CaYSeS (11$\bar{2}$0) (R3m, #160), 4.0 Å film | DFT-HSE06 (remark: doubtful: it includes the strain energy of another functional's geometry) | surface energy: 0.9 J m-2
AlN, Ge$_\text{N}$ center, 1 in 24 | DFT-PBEsol | substitution energy E$_{sub}$: 8.2 eV
Nb$_{4}$Mn$_{5}$Al (P4/mmm, #123), neutral V$_\text{Nb}$ center (14-fold site), 40-atom cell, from the pure elements | DFT-r2SCAN (remark: doubtful) | defect formation enthalpy ΔH$_{f}$: 2.7 eV
Na$_{2}$ThAs$_{2}$ (P$\bar{3}$m1, #164), neutral V$_\text{As}$ center, 45-atom cell | DFT-HSE06 (remark: doubtful) | cell spin magnetic moment: 0.490 μB | maximum spin magnetic moment on a single atom: 0.022 μB
SrMgZn, (001) film, about 8 Å thick (on the ordered crystal's own axes), with Eu for the outermost Sr | DFT-PBEsol (remark: doubtful) | near-Fermi-level density of states (DOS, window half-width ≈ 0.2 eV): 1.171 states/eV per atom | spin polarization ratio near the Fermi energy: 33.45 %
H$_{4}$CdCN$_{2}$OCl$_{2}$ (P$\bar{1}$, #2) | PBEsol+D3 | theoretical largest gap near E$_{F}$: 3.431 eV | theoretical energy separation between the highest filled and lowest empty states: 3.431 eV
ZrNi$_{2}$Si$_{2}$ (I4/mmm, #139), Ga$_\text{Si}$ center, 25% Ga | PBEsol+DMFT | maximum PM-phase persistent d-shell moment: 0.088 μB | max. instantaneous d moment: 0.978 μB
ordered CsCl$_{0.25}$I$_{0.75}$ (Cmmm, #65), neutral Cl$_\text{i}$ center, 32-atom cell | DFT-r2SCAN | cell spin magnetic moment: 1 μB | maximum spin magnetic moment on a single atom: 0.421 μB
Co$_{3}$C$_{2}$Se$_{2}$O$_{10}$ (C2/m, #12), Ni$_\text{Co}$ center (site 1 of 2), 1 in 6 | vdW-DF2 (remark: doubtful: the moment doesn't fit the electron count, so bands are partly filled on this k-mesh) | cell spin magnetic moment: 15.54 μB | maximum spin magnetic moment on a single atom: 2.588 μB
ordered Ge$_{0.5625}$Si$_{0.4375}$ (Pmm2, #25), neutral V$_\text{Ge}$ center (site 6 of 9), 32-atom cell, Ge-rich | PET-OMAD-S (machine-learned potential) (remark: doubtful: a label or description may not fit the structure that was computed) | defect formation enthalpy ΔH$_{f}$: 2.3 eV
Pd$_{5}$Ag$_{2}$ (110) (C2/c, #15), 9.0 Å film | vdW-DF3-opt1 | theoretical band gap: 0.0 eV
thortveitite-type Mn$_{2}$P$_{2}$O$_{7}$, Fe$_\text{Mn}$ center, 1 in 8 | DFT-PBEsol (remark: not the ground state) | cell spin magnetic moment: 39 μB | maximum spin magnetic moment on a single atom: 4.307 μB
PbSn4Se5 (C2/m), neutral H interstitial, 30-atom cell, from the pure elements | DFT-PBEsol | defect formation enthalpy ΔH$_{f}$: 1.2 eV
BaPbCl4 (P4/mmm), (101) surface, 12.2 Å film | DFT-HSE06 | theoretical band gap: 4.3 eV
GdSI (Pmmn, #59), sheet, 1 layer | r²SCAN+D3(BJ) | IP: 6.9 eV
GdY$_{3}$Sc$_{4}$O$_{12}$ (Pm, #6) | DFT-r2SCAN | reciprocal of the direction-averaged inverse hole effective mass: 1.015 m0 | Hill-averaged shear modulus G$_{H}$: 89.19 GPa | isotropic Young's modulus in the Voigt–Reuss–Hill (VRH) scheme: 229.3 GPa | highest Gamma-point phonon wavenumber of the calculated cell: 665.6 1/cm | maximum spin magnetic moment on a single atom: 6.915 μB | mixing enthalpy with respect to Pnma GdScO$_{3}$ and Pnma YScO$_{3}$: 0.441 meV per atom